wide sample 4 of the a-Ti0.50(Si,Ge)0.50/Si0.5Ge0.5 contact stack with As in place of Si in the film (site 22, coordination shell of 7 Ti, 1 Ge and 1 Si); DFT (r2SCAN); added volume ΔV from the dopant: 2.57 Å^3; residual energy E_res after removing the dopant: 8e-05 eV; absolute residual volume change after dopant removal: 0.18 Å^3
B_Si in the film at the a-Ti0.50Si0.50/Si interface (wide sample 6, site 2, coordination: 3 Ti, 3 Si); DFT (r2SCAN); added volume ΔV from the dopant: -5.76 Å^3; residual energy E_res after removing the dopant: 0.00098 eV; absolute residual volume change after dopant removal: 0.37 Å^3
Sb_Si in the film at the a-Ti0.50Si0.50/Si interface (wide sample 6, site 22, coordination: 5 Ti, 2 Si); DFT (r2SCAN); added volume ΔV from the dopant: 7.92 Å^3; residual energy E_res after removing the dopant: 0.0020 eV; absolute residual volume change after dopant removal: 0.048 Å^3
wide sample 6 of the Si0.5Ge0.5/amorphous Ti0.50(Si,Ge)0.50 junction with Ge replaced by B at site 6 of atomic plane 1 (neighbour shell of 1 Ti, 1 Ge and 2 Si); DFT (r2SCAN); added volume ΔV from the dopant: -17.2 Å^3; residual energy E_res after removing the dopant: 0.0026 eV; absolute residual volume change after dopant removal: 2.0 Å^3
phosphorus dopant replacing silicon at site 7 of atomic plane 4 (coordinated by 4 Si) at the interface between silicon and amorphous Ti0.50Si0.50, wide sample 5; DFT (r2SCAN); added volume ΔV from the dopant: -2.07 Å^3; residual energy E_res after removing the dopant: 0.0010 eV; absolute residual volume change after dopant removal: 0.083 Å^3
Si0.5Ge0.5/amorphous Ti0.50(Si,Ge)0.50 interface (sample 12) with P in place of Si at site 1 of layer 3 (neighboring atoms: 2 Ge and 2 Si); DFT (r2SCAN); added volume ΔV from the dopant: -0.289 Å^3; residual energy E_res after removing the dopant: 0.00057 eV; absolute residual volume change after dopant removal: 0.090 Å^3
substitutional As on Si site 2 (2 Ti and 4 Si neighbors) in the film of the amorphous Ti0.50Si0.50/Si contact (sample 8); DFT (r2SCAN); added volume ΔV from the dopant: 7.65 Å^3; residual energy E_res after removing the dopant: 0.0099 eV; absolute residual volume change after dopant removal: 3.0 Å^3
In-doped a-Ti0.50(Si,Ge)0.50/Si0.5Ge0.5 contact stack (wide sample 4, dopant occupying Ge site 15 in the film, next to 5 Ti, 2 Ge and 2 Si); DFT (r2SCAN); added volume ΔV from the dopant: 3.87 Å^3; residual energy E_res after removing the dopant: 0.00056 eV; absolute residual volume change after dopant removal: 0.093 Å^3
substitutional S on Si site 1 (1 Ge and 3 Si neighbours) in plane 1 of the a-Ti0.50(Si,Ge)0.50/Si0.5Ge0.5 contact (wide sample 6); DFT (r2SCAN); added volume ΔV from the dopant: 0.596 Å^3; residual energy E_res after removing the dopant: 0.00080 eV; absolute residual volume change after dopant removal: 0.15 Å^3